Computed values

With PET-OMat-S (machine-learned potential), we obtain for ScZr<sub>4</sub>In (space group Cmmm) an enthalpy of formation of -0.2 eV/atom. With HSEsol, we obtain for a (10-10)-oriented surface of Sc<sub>2</sub>S (space group P6<sub>3</sub>/mmc) (5.9 Å thin film) a WF of 3.4 eV. Calculations on a neutral tungsten antisite on the yttrium site in lithium yttrium double tungstate (LiYW<sub>2</sub>O<sub>8</sub>) (space group P2/c) (simulation box of 48 atoms) with PBE0 yield a calculated widest DOS gap near the Fermi level E<sub>F</sub> of 2.975 eV, a calculated electronic gap between occupied and empty levels of 2.322 eV, a total magnetic moment per cell of 3 μ_B and a largest local spin magnetic moment μ<sub>spin</sub> of 2.081 μ_B. Calculations on CaMgGe (space group P4/nmm) with GGA-PBEsol yield a wavenumber of the lowest-lying optical phonon at the Brillouin zone centre (negative if imaginary) of 103.6 1/cm. Calculations on potassium silver trifluoride (KAgF<sub>3</sub>) (space group Pm-3m) with r²SCAN yield a calculated band gap E<sub>g</sub> of 0.0 eV. With HSE, we obtain for a titanium-for-tungsten substitution in TaWMo<sub>3</sub>N<sub>5</sub> (space group P3m1) (1-in-4 replacement) (remark: doubtful: it includes the strain energy of another functional's geometry) a substitution energy E<sub>sub</sub> of -4.4 eV. Calculations on LiCu6Al (space group Amm2) with GGA-PBEsol yield a DOS within ~0.4 eV of E<sub>F</sub> of 0.269 states/eV per atom. With r²SCAN, we obtain for NbPd9Ag2 (space group P4/mmm) a DOS within ~0.4 eV of E<sub>F</sub> of 0.758 states/eV per atom. With HSE, we obtain for a neutral bismuth vacancy in Ti<sub>5</sub>InBi<sub>2</sub> (space group C2/c) (simulation box of 32 atoms) a DOS within ~0.4 eV of E<sub>F</sub> of 0.640 states/eV per atom. Calculations on the (10-11) surface of geikielite (MgTiO3) (space group R-3) (8.3 Å film) with r2SCAN+D3(BJ) yield an ionization energy of 6.4 eV. With HSE, we obtain for the (010) surface of W6Mo (space group Fmmm) (8.9 Å film) (remark: doubtful) a DOS within ~0.2 eV of E<sub>F</sub> of 0.584 states/eV per atom. With HSE, we obtain for a (0 0 1)-oriented surface of Cu<sub>8</sub>Sn (space group I4/mmm) (7.4 Å thin film) (remark: doubtful: it includes the strain energy of another functional's geometry) a surface energy γ of 1.2 J/m^2. With MACE-MPA-0 (machine-learned potential), we obtain for Pb<sub>2</sub>HfZrO<sub>6</sub> (space group R-3) a highest Γ-point phonon frequency of the simulation cell of 746.8 1/cm. With DFT-LDA, we obtain for the (001) surface of LiInSi2O6 (space group C2/c) (10.1 Å film) an ionization energy of 6.3 eV. Calculations on a (11-20)-oriented surface of Mg<sub>7</sub>In<sub>2</sub> (space group P-31m) (5.5 Å thin film) with MS0 (remark: doubtful: the cells may differ in a second way, such as a distortion that only some of them made, so their differences needn't come from the stated change) yield a DOS within ~0.2 eV of E<sub>F</sub> of 0.381 states/eV per atom. With GGA-PBEsol, we obtain for Fe<sub>13</sub>Co<sub>2</sub>Pt (space group P4/mmm) an enthalpy of formation of 0.0 eV/atom. Calculations on the (11-20) surface of BaCa2Zn2Ga2 (space group R-3m) (9.1 Å film) with r²SCAN yield a DOS within ~0.2 eV of E<sub>F</sub> of 0.423 states/eV per atom. With r²SCAN, we obtain for SnYBa2O6 (space group Fm-3m) a DOS within ~0.4 eV of E<sub>F</sub> of 0.775 states/eV per atom. With HSE, we obtain for the (11-20) surface of Zr2TaC2N (space group P3m1) (9.7 Å film) a calculated band gap E<sub>g</sub> of 0.0 eV. Calculations on a (1 1 0)-oriented surface of Zr<sub>5</sub>Fe<sub>4</sub>Co (space group P4/mmm) (8.8 Å thin film) with r2SCAN+rVV10 yield a WF of 4.2 eV. Calculations on a (1 1 0)-oriented surface of Ra<sub>2</sub>SrPtO<sub>6</sub> (space group Fm-3m) (12.1 Å thin film) with HSE03 yield a calculated band gap E<sub>g</sub> of 0.0 eV. Calculations on Sr<sub>2</sub>LaAg<sub>6</sub> (space group P6/mmm) with SevenNet-0 (machine-learned potential) yield an enthalpy of formation of -0.3 eV/atom. Calculations on neutral hydrogen at an interstitial site in carbon (C) (space group P6/mmm) (simulation box of 72 atoms) with HSE12s (remark: doubtful: the moment doesn't fit the electron count, so bands are partly filled on this k-mesh) yield a calculated electronic gap between occupied and empty levels of 0.000 eV, a total magnetic moment per cell of 2 μ_B and a largest local spin magnetic moment μ<sub>spin</sub> of 0.376 μ_B. With HSE, we obtain for a (0 1 0)-oriented surface of ordered AlAs<sub>0.6</sub>Sb<sub>0.4</sub> (space group Imm2) (10.4 Å thin film) a calculated minimum direct band gap of 1.596 eV.